Simulation summary

crystal; system; method; remark; result
freestanding anatase-phase (I41/amd) TiO2 nanosheet with (100) faces and 8 cation layers; 2×1 cell, with 7 HF taken up on each face per 72 Å² cell; r2SCAN+rVV10; not checked against measurements; "cation interlayer relaxation Δd_1,2 vs. bulk (counted from the surface inward, top and bottom averaged) 1.7 %; cation interlayer relaxation Δd_2,3 vs. bulk (counted from the surface inward, top and bottom averaged) -1.4 %; cation interlayer relaxation Δd_3,4 vs. bulk (counted from the surface inward, top and bottom averaged) 1.5 %; cation interlayer relaxation Δd_4,5 vs. bulk (counted from the surface inward, top and bottom averaged) -1.3 %"
slab model of the tetragonal HfO2 (100) surface (P42/nmc, free-standing, 4 cation layers); indexed on a 3.6 × 3.6 × 5.2 Å cell, bare; r2SCAN+rVV10; "this method missed its lab check; the film left that phase as it relaxed, and what it became depends on the search"; "cation interlayer relaxation Δd_1,2 vs. bulk (counted from the surface inward, top and bottom averaged) -37.6 %; cation interlayer relaxation Δd_2,3 vs. bulk (counted from the surface inward, top and bottom averaged) 45.8 %"
polar o-phase (Pca21) ZrO2 (100) film with 2 layers of metal ions and vacuum on both sides; polar axis c, with 2 H2O taken up on each face per 26 Å² cell; r2SCAN+rVV10; not checked against measurements; cation interlayer relaxation Δd_1,2 vs. bulk (counted from the surface inward, top and bottom averaged) 1.9 %
free-standing α-Al2O3(0001) thin film (corundum, R-3c, 7 cation layers); indexed on a 4.8 × 4.8 × 13.0 Å cell, 2×2 cell, bare; r2SCAN+rVV10; this method missed its lab check; "cation interlayer relaxation Δd_1,2 vs. bulk (counted from the surface inward, top and bottom averaged) -20.5 %; cation interlayer relaxation Δd_2,3 vs. bulk (counted from the surface inward, top and bottom averaged) 3.2 %; cation interlayer relaxation Δd_3,4 vs. bulk (counted from the surface inward, top and bottom averaged) 0.4 %"
a free-standing (-101) film of 8 cation layers cut from monoclinic (P21/c) Hf0.5Zr0.5O2; Hf and Zr in alternate planes, with 3 × (O replaced by 2 F) on each face per 35 Å² cell; r2SCAN+rVV10; not checked against measurements; "cation interlayer relaxation Δd_1,2 vs. bulk (counted from the surface inward, top and bottom averaged) 9.4 %; cation interlayer relaxation Δd_2,3 vs. bulk (counted from the surface inward, top and bottom averaged) 2.2 %; cation interlayer relaxation Δd_3,4 vs. bulk (counted from the surface inward, top and bottom averaged) -0.8 %; cation interlayer relaxation Δd_4,5 vs. bulk (counted from the surface inward, top and bottom averaged) -0.9 %"
substrate-free film of 7 cation planes cut parallel to (110) from a halite-type ZnO crystal (Fm-3m); bare; r2SCAN+rVV10; "this method missed its lab check; it may have no barrier to the lower form; only metastable"; "cation interlayer relaxation Δd_1,2 vs. bulk (counted from the surface inward, top and bottom averaged) -13.9 %; cation interlayer relaxation Δd_2,3 vs. bulk (counted from the surface inward, top and bottom averaged) 7.8 %; cation interlayer relaxation Δd_3,4 vs. bulk (counted from the surface inward, top and bottom averaged) -1.8 %"
wurtzite GaN (11-20) slab model (space group P63mc, 10 cation layers, no substrate); bare; r2SCAN+rVV10; this method missed its lab check; "cation interlayer relaxation Δd_1,2 vs. bulk (counted from the surface inward, top and bottom averaged) -16.0 %; cation interlayer relaxation Δd_2,3 vs. bulk (counted from the surface inward, top and bottom averaged) 4.1 %; cation interlayer relaxation Δd_3,4 vs. bulk (counted from the surface inward, top and bottom averaged) -1.2 %; cation interlayer relaxation Δd_4,5 vs. bulk (counted from the surface inward, top and bottom averaged) 0.3 %; cation interlayer relaxation Δd_5,6 vs. bulk (counted from the surface inward, top and bottom averaged) -0.3 %"
free-standing α-Ga2O3(01-12) thin film (corundum, R-3c, 8 cation layers); indexed on a 5.0 × 5.0 × 13.4 Å cell, with 3 H2O taken up on each face per 27 Å² cell; r2SCAN+rVV10; not checked against measurements; "cation interlayer relaxation Δd_1,2 vs. bulk (counted from the surface inward, top and bottom averaged) 6.6 %; cation interlayer relaxation Δd_2,3 vs. bulk (counted from the surface inward, top and bottom averaged) -1.4 %; cation interlayer relaxation Δd_3,4 vs. bulk (counted from the surface inward, top and bottom averaged) 0.3 %; cation interlayer relaxation Δd_4,5 vs. bulk (counted from the surface inward, top and bottom averaged) -0.2 %"
a free-standing (100) film of 6 cation layers cut from rock salt (Fm-3m) MgO; bare; r2SCAN+rVV10; this method missed its lab check; "cation interlayer relaxation Δd_1,2 vs. bulk (counted from the surface inward, top and bottom averaged) -1.1 %; cation interlayer relaxation Δd_2,3 vs. bulk (counted from the surface inward, top and bottom averaged) 0.2 %; cation interlayer relaxation Δd_3,4 vs. bulk (counted from the surface inward, top and bottom averaged) -0.1 %"
wurtzite AlN (10-10) slab model (space group P63mc, 6 cation layers, no substrate); 2×1 cell, with 3 HF taken up on each face per 31 Å² cell; r2SCAN+rVV10; not checked against measurements; "cation interlayer relaxation Δd_1,2 vs. bulk (counted from the surface inward, top and bottom averaged) 0.0 %; cation interlayer relaxation Δd_2,3 vs. bulk (counted from the surface inward, top and bottom averaged) 0.0 %; cation interlayer relaxation Δd_3,4 vs. bulk (counted from the surface inward, top and bottom averaged) 0.0 %"
free-standing SnO2(101) thin film (rutile, P42/mnm, 5 cation layers); bare; r2SCAN+rVV10; this method missed its lab check; "cation interlayer relaxation Δd_1,2 vs. bulk (counted from the surface inward, top and bottom averaged) -1.7 %; cation interlayer relaxation Δd_2,3 vs. bulk (counted from the surface inward, top and bottom averaged) 0.3 %"